DFT results

tetragonal BiNaCs2Br6 in #87 / r²SCAN / electronic permittivity by r2SCAN 3.36
ZnSe / r²SCAN / electronic permittivity by r2SCAN 6.41; vs observed: electronic permittivity 5.7
Ge2Se3Cl2 in Imm2 / r²SCAN / electronic permittivity by r2SCAN 4.56
rhombohedral Pb2Cs2O3 in #160 / r²SCAN / electronic permittivity by r2SCAN 3.79
orthorhombic YSI in #59 / r²SCAN / electronic permittivity by r2SCAN 4.53
monoclinic TaLi3O4 in #12 / r²SCAN / electronic permittivity by r2SCAN 3.79
LiGeBr3 in R3c / r²SCAN / electronic permittivity by r2SCAN 4.16
Hg3Te2F2 in I213 / r²SCAN / electronic permittivity by r2SCAN 6.97
tetragonal SnCs4SiP4 in #111 / r²SCAN / electronic permittivity by r2SCAN 5.33
monoclinic Tl2Si2O7 in #12 / r²SCAN / electronic permittivity by r2SCAN 3.89
monoclinic SnLi2Se3 in #9 / r²SCAN / electronic permittivity by r2SCAN 5.20
monoclinic ZnLi4TeO6 in #5 / r²SCAN / electronic permittivity by r2SCAN 3.32
rhombohedral Na2GeTeO6 in #146 / r²SCAN / electronic permittivity by r2SCAN 3.03
SrLaBr5 in P63/m / r²SCAN / electronic permittivity by r2SCAN 3.80
cubic Tl2TeCl6 in #225 / r²SCAN / electronic permittivity by r2SCAN 4.25
orthorhombic Ag2BaGeSe4 in #23 / r²SCAN / electronic permittivity by r2SCAN 7.12
rhombohedral Sn2P2Se6 in #148 / r²SCAN / electronic permittivity by r2SCAN 9.73
CaBr2 in Pnma / r²SCAN / electronic permittivity by r2SCAN 3.68
monoclinic NaSbBr2F2 in #15 / r²SCAN / electronic permittivity by r2SCAN 3.56
orthorhombic KICl2 in #58 / r²SCAN / electronic permittivity by r2SCAN 3.11
TiO2 in Pnma / r²SCAN / electronic permittivity by r2SCAN 6.68; vs observed: TiO2 (rutile, P42/mnm): electronic permittivity 7.37 (weighted mean over directions)
Cs2Se3 in Cmc21 / r²SCAN / electronic permittivity by r2SCAN 4.76
vacancy-ordered double perovskite TiK2Cl6 in #225 / r²SCAN / electronic permittivity by r2SCAN 3.34
CaInI3 in Cmcm / r²SCAN / electronic permittivity by r2SCAN 4.76
beta-PbO / r²SCAN / electronic permittivity by r2SCAN 6.21
monoclinic AgY2LiO4 in #5 / r²SCAN / electronic permittivity by r2SCAN 4.27
KCl3 in C2/m / r²SCAN / electronic permittivity by r2SCAN 3.49